First-principles data

Y2CuAl in Fm-3m by WC (remark: doubtful: it includes the strain energy of another functional's geometry) -> E_f -0.28 eV atom⁻¹
Cs2ThCl4Br2 in #12 by DFT-PBEsol -> E_f -2.14 eV atom⁻¹
Rb2ScGaBr6 in #148 by DFT (r2SCAN) -> E_f -1.83 eV atom⁻¹
Co3NiGa4Ge4 in #121 by hybrid DFT (HSE06) (remark: not the ground state) -> E_f -0.20 eV atom⁻¹
NbW2MoSi8 in #65 by optB86b-vdW -> E_f -0.39 eV atom⁻¹
MgAuCu2 in I4/mmm by MACE-MPA-0 (machine-learned potential) -> E_f -0.23 eV atom⁻¹
WVC2 in #174 by optB86b-vdW -> E_f 0.02 eV atom⁻¹
IrPdZnGa in #216 by r²SCAN+rVV10 -> E_f -0.49 eV atom⁻¹